Computed values

Fe$_{3}$RuZn$_{12}$ (Amm2, No. 38)
functional: HSE12s
remark: not the ground state; doubtful: it includes the strain energy of another functional's geometry
energy of mixing ΔE$_{mix}$ (reference states: RuZn$_{3}$ and FeZn$_{3}$, both in space group I4/mmm): -31.15 meV/atom